Within vdW-DF2, the (110) face of AuSbTe (C2/c) (8.4 Å thick film) (remark: doubtful: it includes the strain energy of another functional's geometry) is found to have a surface energy of 0.18 J/m2.

The (010) face of BaCaZnAs2 (Cmc21) (8.5 Å thick film) was studied in DFT-HSE06, where its surface energy equals 0.66 J/m2.

The (100) surface of PdCu3 (I4/mmm) (9.2 Å film) was studied in MEAM (force field), where its surface energy equals 1.51 J/m2.

The (110) surface of Ca2AuGa (Fm-3m) (10.2 Å film) was studied in DFT (LDA) (remark: doubtful: it includes the strain energy of another functional's geometry), where its surface energy equals 0.81 J/m2.

The (311) surface of BaBi3 (Pm-3m) (4.6 Å film) was studied in PET-OMAD-S (machine-learned potential), where its surface energy equals 0.41 J/m2.

The (110) face of TiTaMn (I4mm) (10.7 Å thick film) was studied in DFT (LDA) (remark: doubtful: it includes the strain energy of another functional's geometry), where its surface energy equals 2.58 J/m2.

Within r2SCAN+D3(BJ), the (110) face of TiGeO4 (C2/m) (3.5 Å thick film) is found to have a surface energy of 0.77 J/m2.

Within r2SCAN+D4, the (11-20) face of In3AlP4 (R-3m) (7.6 Å thick film) is found to have a surface energy of 0.76 J/m2.

The (001) face of AgSn2Bi (Cmcm) (4.3 Å thick film) was studied in GAM (remark: doubtful: it includes the strain energy of another functional's geometry), where its surface energy equals 0.21 J/m2.

Within BEEF-vdW, the (100) face of Cd5S2Se3 (Imm2) (8.5 Å thick film) (remark: doubtful: it includes the strain energy of another functional's geometry) is found to have a surface energy of 0.35 J/m2.

Within WC, the (010) face of BaAg5Ga2 (Immm) (11.3 Å thick film) (remark: doubtful: it includes the strain energy of another functional's geometry) is found to have a surface energy of 0.97 J/m2.

The (100) face of Zr2ZnIn (I4/mmm) (4.3 Å thick film) was studied in DFT (LDA) (remark: doubtful: it includes the strain energy of another functional's geometry), where its surface energy equals 1.67 J/m2.

The (010) face of ScInAl2N4 (C2/m) (7.6 Å thick film) was studied in DFT (LDA) (remark: doubtful: it includes the strain energy of another functional's geometry), where its surface energy equals 2.67 J/m2.

The (101) face of Ti3Pd2 (P4/mmm) (11.2 Å thick film) was studied in rMS-RPBEl (remark: doubtful: it includes the strain energy of another functional's geometry), where its surface energy equals 2.00 J/m2.

Within rMS-RPBEl, the (10-10) face of YZrP2 (R-3m) (5.5 Å thick film) (remark: doubtful: it includes the strain energy of another functional's geometry) is found to have a surface energy of 1.78 J/m2.

The (11-20) face of Cd2Zn2S3Te (R3m) (6.1 Å thick film) was studied in r2SCAN+SOC (remark: doubtful: it includes the strain energy of another functional's geometry), where its surface energy equals 0.30 J/m2.